DFT results

Within r²SCAN+rVV10, the reaction Si-OH + CH3OH → Si-OCH3 + H2O of one molecule with one Si-OH bond in non-crystalline SiO2 with 1 mol of OH per 6 mol of Si (simulation cell Si36O75H6) (at one 1.61 Å bond picked as typical, with the attacked Si bonded to 4 O, and the leaving O to 1 H and 1 Si at an angle of 123° to the bond, at the transition state) (remark: the glass is a bond-switching model) is found to have an attacked-Si Bader charge of 3.27 e, a net atomic charge of the leaving O from Bader analysis of -1.36 e, a net Bader charge on the reacting molecule's O of -1.34 e and a Bader effective charge of the H atom that undergoes transfer of 0.66 e. Within r²SCAN+rVV10, the ligand transfer Cl* + Htfac → tfac* + HCl (tfac = trifluoroacetylacetonate), which hands tfac to a top Hf atom (originally bonded to 4 O and 3 Cl) on Cl-terminated (-111) surface of monoclinic HfO2 with 9.2 Cl atoms per nm² (surface area of 1.31 nm² per cell) (remark: a far lower form of the product probably exists; includes the strain of a crowded layer) is found to have a difference in zero-point vibrational energy between the separated products and the separated reactants of -0.12 eV. conversion of surface-bound cyclo[CCCH2CHCCHCHCH] to cyclo[CCCHCHCCHCHCH] by O adatoms, with OH* as co-product, on Rh(100) was studied in harmonic transition-state theory on optB88-vdW//rev-vdW-DF2 (remark: the same calculation in rev-vdW-DF2 missed its lab check on barriers), where its common logarithm of the rate constant of the forward reaction in s⁻¹ per site, at 200 °C and unit coverages equals 1.5, its common logarithm of the rate constant of the forward reaction in s⁻¹ per site, at 300 °C and unit coverages equals 3.5, its common logarithm of the rate constant of the forward reaction in s⁻¹ per site, at 400 °C and unit coverages equals 4.8 and its log10 kb (s⁻¹ per site, unit coverages) at 300 °C equals 4.3. HCOOH* dissociation into HCO* and OH* on Mo(110) with 2.7 preadsorbed N(CH3)2 per nm² (in-plane cell area 1.12 nm²) was studied in RPBE//rev-vdW-DF2, where its activation barrier relative to the adsorbed reactant equals 0.16 eV, its reverse barrier referenced to the products adsorbed separately equals 1.69 eV and its ETS(covered) − ETS(clean), both relative to the gas phase equals 0.18 eV. The fluorine-zinc pair (F_i–Zn_Si) in Si (spin-polarized, total moment 1 μB at charge state 0 and 0 μB at charge state -1) was studied in HSE06 (remark: from an extrapolated curve; such barriers missed their lab check, and real ones can be far lower), where its ΔEb for electron capture, q = 0 (classical, from potential energy curves along the configuration coordinate) equals 0.32 eV and its classical barrier to hole trapping by the defect in charge state -1, from configuration-coordinate curves equals 0.21 eV. Within RPBE//r²SCAN+rVV10, the reaction O-WF5* + AlMe3 → O-WMeF4* + AlMe2F (ligand swap with a co-reactant; following O-H* + WF6 → O-WF5* + HF; the grafted W is bonded to one O of the surface) on SiO2(101) surface (α-cristobalite) bearing 4.9 OH/nm² as single silanols (A = 1.63 nm² per surface cell) (remark: not checked against measurements) is found to have an adsorption energy before reaction, E(adsorbed) − E(separated) of -0.04 eV, an energy change on going from the separated reactants to the separated products of -0.22 eV, a reaction energy from separated reactants to adsorbed products, before desorption of 0.55 eV and a desorption energy of the gaseous product of -0.77 eV. F diffusion in Ir toward the stepped (211) surface (F coverage 5.5 atoms/nm² (4 per cell), most weakly bound atom moving from its most stable subsurface site (depth ≤ 2.15 Å) to its most stable surface site, the rest staying adsorbed) was studied in RPBE on rescaled rev-vdW-DF2 geometries (remark: not checked against measurements; a host atom moved far off its site; metastable, as a structure with a displaced host atom lies lower; the saddle leads to a state with a displaced host atom), where its ZPE-uncorrected overall barrier equals 0.07 eV. Within r²SCAN+rVV10, the reaction Se-Se + HCl → Se-Cl + H-Se of one molecule with one Se-Se bond in amorphous GeSe2 (at one 2.4 Å bond picked for a low transition state, with the attacked Se bonded to 1 Ge and 1 Se, and the leaving Se to 1 Ge and 1 Se at an angle of 94° to the bond) (remark: not checked against measurements; a learned potential made the glass) is found to have an initial-state energy (molecule next to the bond) referenced to the free gas and the bare glass of 0.14 eV.